First-principles data

r2SCAN+U gives LaMnSbO6 [P312, No. 149] a % change in a per 1% change in cell volume of 0.24 and a Δc/c0 in percent at a ΔV/V0 of 1% of 0.52.
DFT-r2SCAN predicts that GaAl3N4 [Pm] has a % change in a per 1% change in cell volume of 0.35, a percent change in lattice parameter b per 1% change in volume of 0.33 and a Δc/c0 in percent at a ΔV/V0 of 1% of 0.32.
DFT-r2SCAN predicts that A-lanthanum oxide has a % change in a per 1% change in cell volume of 0.18 and a Δc/c0 in percent at a ΔV/V0 of 1% of 0.64.
r2SCAN+rVV10 predicts that the barium copper arsenide BaCuAs [P6_3/mmc, No. 194] has a % change in a per 1% change in cell volume of 0.30 and a Δc/c0 in percent at a ΔV/V0 of 1% of 0.41.
DFT-r2SCAN predicts that the manganese iron silicide MnFe3Si8 [P4/mmm, No. 123] has a % change in a per 1% change in cell volume of 0.38 and a Δc/c0 in percent at a ΔV/V0 of 1% of 0.23.
DFT-r2SCAN gives Cu2CdSnSe2S2 [Fmm2, No. 42] a % change in a per 1% change in cell volume of 0.30, a percent change in lattice parameter b per 1% change in volume of 0.35 and a Δc/c0 in percent at a ΔV/V0 of 1% of 0.35.
DFT-r2SCAN predicts that the ruthenium silicide Ru5Si3 [Pbam, No. 55] has a % change in a per 1% change in cell volume of 0.52, a percent change in lattice parameter b per 1% change in volume of 0.29 and a Δc/c0 in percent at a ΔV/V0 of 1% of 0.19.
DFT-r2SCAN gives AgBiSCl2 [Cmcm, No. 63] a % change in a per 1% change in cell volume of 0.34, a percent change in lattice parameter b per 1% change in volume of 0.62 and a Δc/c0 in percent at a ΔV/V0 of 1% of 0.04.
DFT-r2SCAN predicts that TiAl3-type Pd3In [I4/mmm, No. 139] has a % change in a per 1% change in cell volume of 0.36 and a Δc/c0 in percent at a ΔV/V0 of 1% of 0.27.
DFT-r2SCAN predicts that HoTiSi [P4/nmm] has a % change in a per 1% change in cell volume of 0.33 and a Δc/c0 in percent at a ΔV/V0 of 1% of 0.34.
DFT-r2SCAN predicts that orthorhombic bismuth titanate [Aea2, No. 41] has a % change in a per 1% change in cell volume of 0.22, a percent change in lattice parameter b per 1% change in volume of 0.40 and a Δc/c0 in percent at a ΔV/V0 of 1% of 0.38.
DFT-r2SCAN gives the Hf-Ni-Al compound HfNiAl [P-62m, No. 189] a % change in a per 1% change in cell volume of 0.30 and a Δc/c0 in percent at a ΔV/V0 of 1% of 0.40.